rhombohedral K2Pd3Se6Sn (space group R-3m, no. 166) by r²SCAN => volume 26.4 Å³ per atom
trigonal B16Bi7Hf12Rb (space group P3m1, no. 156) by r2SCAN+rVV10 => shear modulus 37 GPa, Young's modulus 91 GPa
orthorhombic B2Ga2Mn5 (space group Cmce, no. 64) by r²SCAN => density 7.00 g/cm³, energy above competing phases 91 meV/atom, cohesive energy 4.03 eV/atom, states at Fermi level 0.32 per eV per atom
monoclinic N6TaY5 (space group C2/c, no. 15) by r²SCAN => bulk modulus 193 GPa
orthorhombic Ge2In2S5 (space group Pna21, no. 33) by r²SCAN => shear modulus 12 GPa, Young's modulus 31 GPa
SrSi(BO3)2 (space group R-3) by r2SCAN+rVV10 => density 3.84 g/cm³, energy above competing phases 79 meV/atom, cohesive energy 6.59 eV/atom
orthorhombic Au2BaSe4Si (space group I222, no. 23) by r2SCAN+rVV10 => shear modulus 11 GPa, Young's modulus 30 GPa
tetragonal GeTe4Zn2 (space group I-42m, no. 121) by r2SCAN+rVV10 => volume 30.2 Å³ per atom
triclinic As7Ni7RhSSe8 (space group P1, no. 1) by r²SCAN => density 6.96 g/cm³, energy above competing phases 23 meV/atom, cohesive energy 3.74 eV/atom, states at Fermi level 0.35 per eV per atom
rhombohedral Au2N4Ti5 (0001) surface (space group R-3m, no. 166) by r²SCAN => work function 4.26 eV
tetragonal CuGaHfS4 (space group P4122, no. 91) by r²SCAN => formation energy -1.09 eV per atom
monoclinic AgAlHg2O4 (space group P2/c, no. 13) by GGA-PBEsol => magnetic moment 0.00 μB per atom
tetragonal LiO8Pa3 (space group I4/mmm, no. 139) by B3LYP => magnetic moment 0.00 μB per atom
Y5Te4Se4 (space group P2/m), (001) surface by r2SCAN+rVV10 => work function 6.63 eV
cubic Os2TaZr (space group Fm-3m, no. 225) by r²SCAN => magnetic moment 0.00 μB per atom
orthorhombic Al2N4SiZn (space group Pmc21, no. 26), start: r²SCAN by GW (G0W0 from r2SCAN) => calculated band gap 5.58 eV
monoclinic Ag6O8Re2SeTe (space group P21, no. 4) by HSEsol => calculated band gap 1.95 eV
tetragonal Al3AuLa (100) surface (space group I4mm, no. 107) by r²SCAN => work function 4.04 eV
hexagonal Hf23In12 (space group P-62m, no. 189), non-spin-polarized by r²SCAN => formation energy -0.15 eV per atom
monoclinic CsScSe2 (space group C2/c, no. 15), As dopant on a Se site by the study of a defect (r2SCAN, against HSE06's band edges) => defect's formation energy in mid-gap, under the growth that favours it 1.48 eV
monoclinic Au2CaHfO4 (11-1) surface (space group P2/m, no. 10) by r²SCAN => surface energy 0.67 J/m²
tetragonal C5MoZr4 (310) surface (space group I4/m, no. 87) by r²SCAN => surface energy 1.48 J/m²
monoclinic ordered Cd0.125Zn0.875P2 (space group C2, no. 5) by HSE06 => calculated band gap 1.96 eV
orthorhombic AlCu2GaTe4 (space group Pmn21, no. 31) by r2SCAN+rVV10 => volume 27.0 Å³ per atom
monoclinic BeGaN3Si (space group P21, no. 4) by a calculation of effective masses (r2SCAN on HSE06's structure, without spin-orbit coupling) => distance from the electrons' edge to the other spin's 0.00 eV, electrons' distance to the next band at their edge 0.93 eV, holes' least distance to the next band, among the states near their edge 0.01 eV, hole mass in the lightest direction 1.08 mₑ, hole mass in the heaviest direction 2.47 mₑ, distance from the holes' edge to the other spin's 0.00 eV
tetragonal zircon BiVO4 (space group I41/amd), interstitial He by r²SCAN => binding energy of one added He atom -0.74 eV, volume that one added He atom takes up 3.6 Å³, change of the cell's net moment with one He atom added 0.00 μB
hexagonal InIrLu (space group P-62m, no. 189) by r²SCAN => density 13.10 g/cm³, energy above competing phases 9 meV/atom, cohesive energy 5.40 eV/atom, states at Fermi level 0.56 per eV per atom
trigonal S7Sc6 (0001) surface (space group P-3, no. 147) by r2SCAN+rVV10 => surface energy 0.41 J/m²
tetragonal CdHfMgTe4 (space group I-4, no. 82) by r2SCAN+rVV10 => magnetic moment 0.00 μB per atom
tetragonal AlPt6Zn (111) surface (space group P4/mmm, no. 123) by r²SCAN => surface energy 1.85 J/m²
CaZr20Nb6N27 (space group R-3m) by r²SCAN => formation energy -1.74 eV per atom
rhombohedral HfLuN2 (space group R-3m, no. 166) by r²SCAN => bulk modulus 236 GPa